First-principles data

At the HSE06 level, NH4Sn(SO4)F (space group P2_1/c) shows a calculated smallest direct band-gap energy Eg,dir of 5.38 eV, a bandgap calculated with spin–orbit coupling (SOC) of 5.27 eV and a calculated minimum direct band gap with spin-orbit coupling of 5.36 eV.
At the r²SCAN level, PmRhH6 (space group R-3m) (remark: 4f levels left out) shows a calculated smallest direct band-gap energy Eg,dir of 2.60 eV.